gaseous Co(OH)(CO)2
functional: r2SCAN-D4//ωB97X-D3(BJ)
remark: the singlet is spin-contaminated, so the true gap may be twice this
singlet–triplet gap (E_S − E_T): 22.5 kJ mol⁻¹

the gas-phase silylation ReF6 + Si2H6 → Re(SiH3)F5 + SiH3F
functional: ωB97M-V//ωB97X-D3(BJ)
remark: not checked against measurements; strong spin-orbit coupling is left out
ΔH of reaction at 298 K: -86.1 kJ mol⁻¹
molar Gibbs energy change on reaction at 100 °C and a pressure of 1 bar: -92.2 kJ mol⁻¹
molar Gibbs energy change on reaction at 200 °C and a pressure of 1 bar: -93.4 kJ mol⁻¹
molar Gibbs energy change on reaction at 300 °C and a pressure of 1 bar: -94.4 kJ mol⁻¹
molar Gibbs energy change on reaction at 400 °C and a pressure of 1 bar: -95.3 kJ mol⁻¹

Ru replacing Si at the coincidence-lattice interface between Si-terminated CoSi2(111) and Ta-terminated TaN(0001) in the WC structure, energetically preferred site, 0.86 nm² of interface per solute atom, 7:12 surface cells matched at 10.9°, mismatch strain of -2.2% and -2.2% taken up by TaN
functional: r²SCAN
remark: an idealized interface, with no sites tried inside the TaN
closest Ru-Si separation at the solute atom: 2.37 angstrom
closest Ru-Co separation at the solute atom: 2.71 angstrom
QTAIM charge of the Ru solute: -0.57 e
atomic magnetic moment of the Ru solute, Hirshfeld partitioning: 0.00 Bohr magnetons
Voronoi volume of the Ru solute: 12.6 Å3

monoclinic hafnium oxide [P21/c, no. 14], W_Hf-La_Hf, charge -2, spin 3/2, about C1 symmetry, nucleus: Hf with 7 O at 2.03 to 2.27 Å, 3.35 Å from the atom with the most spin
functional: r2SCAN on HSE06 geometries
Voronoi spin population of the atom: 0.014 electrons

a-Ga-Zn-O (cation ratio Ga:Zn = 1:1), O atom (bonded to 2 Ga and 1 Zn; 3.87 Å from the defect) at interstitial H (charge +1; as a hydroxyl; nearest metals Zn at 2.5 Å, Ga at 2.5 Å, Zn at 2.5 Å, Zn at 2.6 Å and Ga at 2.8 Å)
functional: r²SCAN
remark: such values missed their lab check; a learned potential made the glass; includes a lasting rearrangement of the glass
C_Q(¹⁷O): 4.05 MHz
EFG asymmetry parameter η: 0.54

an O vacancy near the interface of Al2O3 on As-terminated GaAs(001), 4.7 Å into the amorphous Al2O3 from interface 1, the upper As-terminated (001) face of GaAs against Al2O3, at a site bonded to 2 Al
functional: HISS
remark: one site in one model; a lower structure may be missing; the same calculation in HSE06 missed its lab check
effective U for charge state +1: -0.69 eV

saddle point of the gas-phase protolysis reaction MoOCl3 + (CH3)2NNH2 → MoO(CH3N(CH3)NH)Cl2 + HCl, on the doublet potential energy surface
functional: ωB97X-D3(BJ)
d(Mo–Cl) of the breaking bond: 3.24 angstrom
Mo–Cl Mayer BO (bond being broken): 0.21
d(H–N) of the breaking bond: 1.24 angstrom
H–N Mayer BO (bond being broken): 0.44
r_Mo–N (forming bond): 2.09 angstrom
Mayer bond order between the bond-forming Mo and N atoms: 1.07

a-Ga-Zn-O (cation ratio Ga:Zn = 1:2), O atom (bonded to 1 Ga and 2 Zn at 1.83 to 1.96 Å) (the higher in coupling of 2 such), pristine structure from quench run 7
functional: HSE06 on r2SCAN geometries
remark: such values missed their lab check; a learned potential made the glass
C_Q(¹⁷O): 4.97 MHz